Computed values

We ran PBEsol ΔSCF on r²SCAN+rVV10 geometries on an F atom (bonded to 2 Hf of the surface; F-surface Hf 2.04 to 2.53 Å) of the adsorbed product of the step WF5* → WF4* + F* (earlier: WF6 dissociates at its bond to F) on bare monoclinic HfO2(-111) (coverage 0.76 per nm²) (remark: its lab check passed, but had no case like this; the product may have lower forms) and found that its F 1s binding energy (referenced to the vacuum level of the adsorbate-free surface, calibrated to one measured line) is 689.31 eV.